crystal	space group	system	theory	remark	result
CsHS(101) surface	#87	film thickness 6.0 Å	r2SCAN	-	E_vac − E_VBM 4.68 eV
TiLu₂MgO₆	#14	-	HSE06	-	calculated largest eigenvalue gap in the neighborhood of the Fermi level 5.006 eV; calculated ε(lowest unoccupied) − ε(highest occupied) 5.006 eV
GaFe₅	#12	Zn-for-Ga substitution, substitution level 1/4	r2SCAN	-	average DOS within approximately ±0.4 eV of the Fermi level 0.538 states/eV per atom; spin polarization near the Fermi level -38.35 %; total spin moment ms of the cell 52.32 μB; maximum site-projected spin moment 2.831 μB
AuPd₂(001) surface	#15	film thickness 11.6 Å	PBEsol	-	surface energy per unit area 1.36 J m-2
NiBaF₄(010) surface	#36	film thickness 21.6 Å	PBEsol	-	magnetization M 0.33 μB/atom
HfScN(112̄0) surface	#156	film thickness 4.8 Å	PBEsol	-	calculated bandgap 0.00 eV
Ga₂GeBi(110) surface	#122	film thickness 8.5 Å	HSE06	-	average DOS within approximately ±0.2 eV of the Fermi level 0.098 states/eV per atom
α′-InAg₃(311) surface	-	film thickness 6.2 Å	PBEsol	-	surface energy per unit area 1.02 J m-2
CuCo₂Ru(100) surface	#119	film thickness 5.3 Å	r2SCAN	-	average DOS within approximately ±0.2 eV of the Fermi level 0.579 states/eV per atom; spin polarization near the Fermi level -43.77 %; maximum site-projected spin moment 2.164 μB
Ta3TeI7	P63mc	sheet, 1 layer	r2SCAN+D3(BJ)	doubtful	E_vac − E_VBM 5.38 eV
HgAg₂O₄	#88	-	LDA	doubtful: it includes the strain energy of another functional's geometry	ΔHf -0.39 eV per atom
CoCu3	C2/m	(010) surface, 3.7 Å film	HISS	-	average DOS within approximately ±0.2 eV of the Fermi level 0.245 states/eV per atom; spin polarization near the Fermi level 3.58 %; maximum site-projected spin moment 1.965 μB